Computed values

Compound  Case  Method  Remark  Solution energy (taking up hexagonal La2O3 and HF and giving off monoclinic HfO2 and H2O) [eV per La]
free-standing ($\bar{1}$11) slab of monoclinic (P21/c) HfO$_2$ with 6 cation layers  bare, doped with 1 La for Hf and 1 F for O per 44 Å² cell, dopants in the middle layers  one-shot HSE06 on r²SCAN+rVV10 orbitals and geometries  not checked against measurements  0.402